Calculated properties

According to r2SCAN+rVV10, a B atom (bonded to H and 2 N; one of 3 alike) of gaseous borazine (free molecule) has an interatomic distance between bonded B and H atoms of 1.19 angstrom and an interatomic distance between bonded B and N atoms of 1.43 angstrom.

At the HSE06 hybrid DFT level, a complex of a H interstitial and a B substitutional (H_i–B_Ge) in germanium-I (at the experimental lattice parameters, charge state 0, C_3v symmetry) shows a length of the B–H bond at the defect center in a supercell of 64 lattice sites with single-k-point sampling of 1.294 angstrom.

At the RPBE at r2SCAN's lattice level, B on Be's site next to interstitial H in wurtzite BeO (space group P63mc) (charge -2, C1 symmetry) shows a B–H bond length at the defect of 1.145 angstrom.